compound  case  theory  remark  result
amorphous-phase Ga₂O₃  O atom (of a hydroxyl; neighbours Ga at 1.96 Å (which has 4 O), Ga at 2.15 Å (6 O), Ga at 2.25 Å (5 O); H at 0.979 Å; 0.98 Å from the defect) at interstitial H (charge +1; as a hydroxyl; nearest metals Ga at 2.5 Å, Ga at 2.7 Å, Ga at 2.8 Å, Ga at 2.8 Å and Ga at 2.8 Å), broadened by 1 eV, energy scale aligned to the experimental peak of ZnO  r2SCAN with half a core hole  such values missed their lab check; a learned potential made the glass  E_peak (O K-edge XAS, peak 5 of 5) 545.8 eV
amorphous InGaZnO_x (In/Ga/Zn molar ratio 4/2/3)  O atom (neighbours Zn at 2.02 Å (which has 4 O), Zn at 2.05 Å (4 O), Zn at 2.11 Å (4 O), In at 2.13 Å (5 O); 2.62 Å from the defect) at an O vacancy (charge 0; the missing O was bonded to 2 In, 1 Ga and 1 Zn; nearest metals In at 1.7 Å, Zn at 1.9 Å, In at 2.5 Å, Ga at 2.6 Å and Zn at 3.5 Å)  HSE06 on r2SCAN geometries  such values missed their lab check; a learned potential made the glass; it may ionize in a larger cell  NQCC C_Q for ¹⁷O 3.34 MHz; ηQ 0.23